Computed values

DFT-PBEsol gives a neutral Tl self-interstitial (Tl_i) in Ge3 Sb1 Te5 Tl1 [Cm, No. 8] (30-atom host supercell, chemical potentials taken from the elemental phases) a formation energy of 1.17 eV.